Calculated properties

PBE0 gives Sr₄HfZrTi₂O₁₂ (I4/mmm, No. 139) (remark: doubtful: it includes the strain energy of another functional's geometry) an energy of mixing from Sr2HfTiO6 and Sr2ZrTiO6 in the P4/mmm structure of 0.064 meV/atom.